Computed values

Calculations on a Ga atom (bonded to 4 O; 3.78 Å from the defect) at an O vacancy holding one H (charge +1; as H on metal; the missing O was bonded to 2 In and 1 Ga; nearest metals Ga at 1.9 Å, In at 2.1 Å, In at 2.5 Å, Ga at 3.5 Å and In at 3.5 Å) in amorphous InGaZnO4 (cooled at 270 K/ps) with LAK on r²SCAN geometries (remark: such values missed their lab check; a learned potential made the glass) yield a ⁷¹Ga QCC (C_Q) of 23.6 MHz.